Q: What does r2SCAN+rVV10 give for bare NiAl(110) following iodine adsorption, 4.3 × 10¹⁴ cm⁻² I added (0.92 nm² cell)?
A: The no. of broken back bonds (whole cell) is 0.0.

Task: estimate the r2SCAN+rVV10 result for wurtzite-type AlN with calcium substituted on 4.17% and hafnium on 4.17% of the cation sites (stress-free, one quasi-random Al44Ca2Hf2N48 cell, uniform polarization reversal through the layered hexagonal structure) (remark: this method missed its lab check; real films switch at far lower fields).
Answer: homogeneous-switching coercive field from the path's steepest slope, forward 27.0 MV/cm and intrinsic coercive field from the maximum slope of the switching path, backward 26.8 MV/cm

Task: estimate the r2SCAN molecular dynamics result for the recoil ejection of N from the surface of bare AlN(10-10) surface (kick 50° from the outward normal at a random open azimuth to the N atom, which has 3 N-Al bonds to the surface and is outermost, 0.93 nm² cell at 0 K, one trajectory after a recoil of 10.58 eV).
Answer: maximum restoring force on the N atom 3.77 eV/Å, outward normal displacement of N at peak force 0.97 Å, polar angle of the outgoing velocity as the N comes free 47 °, in-plane Ek of the N recoil as it escapes the surface 0.37 eV, slab kinetic energy as the N atom clears the surface 0.61 eV and max. displacement in the slab as the N gets clear 0.32 Å

Task: estimate the PBE0-D3(BJ)/SMD//B3LYP-D4 result for the aqueous cleavage of the Si-O bond of SiF3-OSi(OH)3 (a cluster model of SiO2) by HO2⁻ (keeping its O-O bond) (3 further explicit waters, etchant at 1 mol/L, associative path) (remark: this method missed its lab check).
Answer: fourth transition-state free energy with respect to infinitely separated reactants (2 hydrogen transfers, 25 °C) -16.4 kJ mol⁻¹, G(INT4, adduct) − G(separated reactants) at 25 °C -16.9 kJ mol⁻¹, ΔG(INT5, adduct) at 25 °C relative to separated reactants -24.5 kJ mol⁻¹, relative free energy of TS6 (Si-O scission, 25 °C, isolated reactants = 0) -17.3 kJ mol⁻¹ and product-complex free energy at 25 °C, referenced to the free reactants -52.9 kJ mol⁻¹

Q: What does LAK give for rock-salt TaC [Fm-3m] (r2SCAN structure)?
A: The ρλ at constant λ is 6.96 ×10⁻¹⁶ Ω m².

Task: estimate the LAK + Boltzmann transport with a constant relaxation time result for cubic Cu4Al [P2_13] (r2SCAN structure) (remark: the same calculation in r2SCAN missed its lab check on Hall coefficients for a constant mean free path; the mean Hall coefficient's sign depends on the scattering that is assumed).
Answer: 295 K ordinary Hall coeff. (low field, − for electrons, + for holes) -1.06 ×10⁻¹⁰ m³/C

Task: estimate the harmonic free energies on rev-vdW-DF2 result for the F* adlayer on Si-terminated ZrSi2(021) (cell axes c < a < b) (0.92 nm² cell) (remark: not checked against measurements; rough, and ignores reactions; a lower bound, as no denser layer was counted).
Answer: equilibrium adlayer density at 200 °C in 10 Pa F2 18.6 per nm², equilibrium adlayer density at 300 °C in 10 Pa F2 18.6 per nm² and equilibrium adlayer density at 400 °C in 10 Pa F2 18.6 per nm²

Q: What does r2SCAN+rVV10//rev-vdW-DF2 give for CN-covered Si-terminated tetragonal MoSi2(112) (1.24 nm² cell) (remark: not checked against measurements; the surface itself rearranges; lies above a mixture of thinner and denser layers in rev-vdW-DF2; may be far too high, as forms that rebuild the surface were set aside)?
A: The mean formation energy per adsorbate at 12.9 per nm², referenced to CH4(g), NH3(g) and H2(g) is 3.21 eV.

Q: What does LAK on r2SCAN geometries give for an O atom (bonded to 2 In, 1 Ga and 1 Zn; 2.56 Å from the defect) at an O vacancy holding one H (charge +1; as H on metal; the missing O was bonded to 1 In, 1 Ga and 2 Zn; nearest metals Ga at 1.8 Å, Zn at 2.0 Å, In at 2.1 Å, Zn at 2.7 Å and Zn at 3.0 Å) in amorphous In-Ga-Zn-O (In:Ga:Zn = 5:1:6) (remark: such values missed their lab check; a learned potential made the glass)?
A: The C_Q (e²qQ/h) of ¹⁷O is -1.82 MHz.

Q: What does DFT-HSE06 give for N-site C next to Si-site C in beta-silicon nitride [P6_3/m] (charge +2, spin 1/2, on the N site with 3 Si at a mean 1.73 Å, about Cs symmetry)?
A: The total spin population on the C atoms is 0.76 electrons, the total spin population on the N atoms is 0.18 electrons and the total spin population on the Si atoms is 0.05 electrons.

Q: What does transition-state theory on r2SCAN+rVV10 give for HfI4 adsorbed on Cu2O(100) with 5.6 bridging OH per nm² (a model of copper's native oxide) (1.43 nm² cell, gas at 10 Pa) (remark: not checked against measurements; includes a rearrangement of the surface)?
A: The log10 of the equilibrium fractional coverage by the intact molecule at 250 °C, ignoring reactions is 0.0.

Task: estimate the r2SCAN+rVV10 result for graphene with an adsorbed Cu_4 cluster (lowest heaped or upright form).
Answer: d_min(Cu-Cu) in the cluster 2.27 Å, closest contact with a surface C atom 2.07 Å, qB(cluster) 0.25 e, Hirshfeld-partitioned net spin moment on the supported cluster 0.0 μ_B and E_adh, frozen free-cluster reference (positive = bound) 1.40 eV

Q: What does transition-state theory on ωB97M(2)//PBE0-D3(BJ) give for the gas-phase reaction SiH3Et → SiH4 + C2H4 (remark: not checked against measurements)?
A: The log10 of the high-pressure-limit rate constant in s⁻¹ at 200 °C is -25.2, the log10 of the high-pressure-limit rate constant in s⁻¹ at 300 °C is -18.6 and the log10 of the high-pressure-limit rate constant in s⁻¹ at 400 °C is -13.9.

Task: estimate the r2SCAN on HSE06 geometries result for N on O's site in wurtzite ZnO [P63mc] (charge +1, spin 1, about C1 symmetry, nucleus: O with 4 Zn at 1.96 to 1.99 Å, 3.15 Å from the atom with the most spin) (remark: this charge is never the stable one; in a test radical the isotropic part was over 25% off the all-electron value).
Answer: isotropic hyperfine interaction with the oxygen-17 nucleus -3.57 MHz and A_dip(¹⁷O) (A∥ = A_iso + 2A_dip) -4.26 MHz

Q: What does DFT-PBEsol give for randomly distributed Ti_Al substitutional defects in tetragonal Al3Ti (titanium trialuminide) [I4/mmm] (D022 structure, 3.1 per 100 lattice sites, or 4% of the Al sites)?
A: The minimum Ti–Ti nearest-neighbor distance is 2.70 Å, the d_min(Ti–Al) is 2.66 Å and the minimum Al–Al nearest-neighbor distance is 2.68 Å.

Q: What does DFT-PBEsol give for an C guest atom in an interstitial hole of the asymmetric 70° (10 -6 -4 1)/(8 -6 -2 -9) grain boundary of A3 (hcp) Ru (site ranked 3 of 94 from the most stable by a learned potential, 0.99 solute atoms per nm²) (remark: not checked against measurements)?
A: The segregation energy vs. lowest-energy bulk site in Ru (E_seg < 0: bound) is -1.58 eV.

Task: estimate the rev-vdW-DF2 result for decomposition of adsorbed Al(CH2CHCH2)(C2H5)2 to adsorbed Al(C2H5)2 and adsorbed CH2CHCH2 on Al/Co-terminated CoAl(110) (remark: this method puts whole depositions too far uphill; a bond is so stretched that an adsorbate may be little more than its pieces).
Answer: ΔE of reaction with adsorbates at infinite separation -0.16 eV

Task: estimate the r2SCAN+rVV10 result for Te-site Br in α-germanium telluride.
Answer: QTAIM charge of the Br atom with the defect in the +1 charge state -0.52 e

Q: What does r2SCAN-D4//ωB97X-D3(BJ) give for gaseous c-C4H3F5 (name: 1,1,2,2,3-pentafluorocyclobutane)?
A: The adiabatic ionization energy (AIE) is 10.00 eV.

Task: estimate the DFT-r2SCAN result for monoclinic HfO2 (hafnium oxide) [P2_1/c] (baddeleyite structure, axes a < b < c, β = 100°, in biaxial tension in (001), equal strains in the plane, free along its normal).
Answer: out-of-plane strain at 6% biaxial strain -3.7 %

Q: What does PBEsol ΔSCF on r2SCAN geometries give for O-site C in α-alumina [R-3c] (charge -2, atom: C with 5 Al at 1.88 to 2.00 Å, part of the defect) (remark: such values missed their lab check; less sure, as charge may have moved towards the hole)?
A: The C 1s core-level shift with respect to C_Al in the +1 charge state is -11.97 eV.

Q: What does DFT-r2SCAN give for a Ga atom (bonded to 4 O; 2.29 Å from the defect) at interstitial H (charge -1; as a hydroxyl; nearest metals Ga at 2.3 Å, Zn at 2.4 Å, Zn at 2.7 Å, Zn at 2.8 Å and In at 3.0 Å) in amorphous In-Ga-Zn-O (In:Ga:Zn = 1:3:6) (remark: such values missed their lab check; a learned potential made the glass; metals trap two of the electrons, and in HSE06 such forms are almost never as stable as charge +1)?
A: The nuclear quadrupole coupling constant C_Q of ⁷¹Ga is -20.4 MHz and the EFG tensor asymmetry is 0.32.

Q: What does PBE0-D3(BJ)//ωB97X-D3(BJ) give for dissociative electron attachment to gas-phase Nb(OH)3 producing Nb(OH)2⁻ and OH (remark: not checked against measurements; a ground state's spin is unsure)?
A: The 0 K thermochemical threshold energy is 3.96 eV.

Task: estimate the DFT-r2SCAN result for an O atom (bonded to 1 Ga and 2 Zn; 2.87 Å from the defect) at interstitial H (charge -1; as H on metal; nearest metals Ga at 1.5 Å, Ga at 2.3 Å, Zn at 2.5 Å, Zn at 3.0 Å and Ga at 3.1 Å) in amorphous In-Ga-Zn-O (In:Ga:Zn = 1:1:4) (remark: not checked against measurements; a learned potential made the glass; usually not the lowest form at this charge; without the cell's charged background, about 0.2 eV higher per unit of positive charge; with the core hole its sign may differ).
Answer: initial-state contribution to the O 1s binding energy shift from the average over O atoms in the defect-free film -0.32 eV and defect-induced initial-state shift in the O 1s binding energy of the same atom -0.03 eV

Q: What does detailed balance with unit sticking on r2SCAN+rVV10//rev-vdW-DF2 give for SiI2 adsorbed at the Ni-terminated (100) face of δ-Ni2Si, with axes b < a < c (remark: the same calculation in rev-vdW-DF2 missed its lab check on binding energies; a bond is so stretched that an adsorbate may be little more than its pieces)?
A: The log10 of the rate constant for desorption in s⁻¹ at 200 °C is -24.5, the log10 of the rate constant for desorption in s⁻¹ at 300 °C is -17.2 and the log10 of the rate constant for desorption in s⁻¹ at 400 °C is -12.2.

Task: estimate the DFT-HSE06 result for a Si atom (bonded to 3 O at 1.62 to 1.66 Å and 1 Si at 2.47 Å; 1.3 Å from the defect's centre; 5.6 Å into the amorphous SiO2 from the interface) at an O vacancy (charge 0; 5.6 Å into the amorphous SiO2 from the interface) in a stack of SiO2 on Si0.75Ge0.25(001) strained to Si (remark: one small model of the interface; the alloy is an ordered stand-in).
Answer: ground-state Si partial charge from intrinsic atomic orbitals 1.42 e

Q: What does ωB97M-V//ωB97X-D3(BJ) give for the gas-phase dissociation [GaBr3]2 → GaBr3 + GaBr3 (remark: not checked against measurements)?
A: The dissociation energy at 0 K is 0.90 eV.

Q: What does LAK ΔSCF on r2SCAN geometries give for a Ga atom (neighbours O at 1.84, 1.90, 1.96, 2.00 and 2.07 Å; nearest metal Zn at 2.94 Å; 2.48 Å from the defect) at interstitial H (charge +1; as a hydroxyl; nearest metals Ga at 2.5 Å, Zn at 2.6 Å, Zn at 2.7 Å, In at 2.7 Å and Zn at 3.1 Å) in amorphous InGaZnO4 (remark: not checked against measurements; a learned potential made the glass; without the cell's charged background, about 0.2 eV higher per unit of positive charge)?
A: The Ga 2p BE shift vs. mean Ga BE of the defect-free film is 0.18 eV.

Task: estimate the rev-vdW-DF2 result for the reaction 3 Al3Ti(s) + Al(CH3)3(g) → 3 TiC(s) + 10 Al(s) + 9/2 H2(g) (remark: this method missed its lab check, putting depositions too far uphill).
Answer: ZPE-uncorrected reaction energy (electronic energies only) 0.19 eV, reaction Gibbs energy at 200 °C with all gaseous species at partial pressures of 1 bar -2.32 eV, reaction Gibbs energy at 300 °C with all gaseous species at partial pressures of 1 bar -2.67 eV and reaction Gibbs energy at 400 °C with all gaseous species at partial pressures of 1 bar -3.02 eV

Task: estimate the DFT-PBEsol result for P substituting for Al at the Σ5 (310)[001] symmetric tilt grain boundary in RuAl with the CsCl structure (one solute atom per 0.84 nm²) (remark: not checked against measurements).
Answer: Rice-Wang change in cleavage work per impurity atom (negative when embrittling), impurity at its minimum-energy site on either cleaved surface 0.08 eV

Task: estimate the CCSD(T)//ωB97X-D3(BJ) result for the gas-phase dissociation IrI(CO) → IrI + CO (remark: not checked against measurements; a ground state's spin is unsure).
Answer: dissociation energy at 0 K 2.32 eV

Task: estimate the B3LYP-D4/C-PCM result for the aqueous cleavage of the Si-O bond of Si(OH)2(O⁻)-OSiH3 (a cluster model of SiO2 in an alkali) by water (helped by H3PO4) (3 further explicit waters, etchant at 1 mol/L, associative path) (remark: this method missed its lab check).
Answer: Gibbs free energy rise ΔG (25 °C, between the two barrier-defining points of ωB97M-V) 76.2 kJ mol⁻¹